DFT results

According to HSE06, the (010) face of InBNP [#8] (4.5 Å film) has an E_vac − E_CBM of 4.06 eV.

At the PET-OMAD-S (machine-learned potential) level, a neutral Au-on-La antisite (Au(La)) in BaLaAuTe3 [#63] (36-atom cell, from the pure elements) shows an energy of formation of 4.79 eV.

According to r²SCAN, PtPd8Zn2 [#12] has a near-Fermi-level density of states (DOS, window half-width ≈ 0.4 eV) of 0.932 states/eV per atom.

According to rVV10, a neutral vacancy on the O sublattice (V(O)) (next to 2 Bi) in BaBi4O6Cl2 [#139] (26-atom cell, from the pure elements) has an energy of formation of 2.24 eV.

At the PBEsol level, Mo4C3 [R3m] (remark: without LO-TO splitting) shows a highest-frequency Γ mode without LO–TO splitting of 690 1/cm.

According to r2SCAN+D3(BJ), a neutral vacancy on the La sublattice (V(La)) in La2Cu3PtGe4 [#115] (30-atom cell, from the pure elements) has an energy of formation of 5.14 eV.

At the PBEsol level, the (010) surface of La3Pd2Au3 [Cmcm] (10.5 Å film) shows a specific surface energy of 0.96 J m⁻².

According to r2SCAN+D3(BJ)-ATM, a Bi substitutional on Se (Bi(Se)) in FrLiHgSe2 [#119] (1 in 10) has a net spin magnetization integrated over the cell of 1 μ_B and a largest single-site spin moment (m_max) of 0.364 μ_B.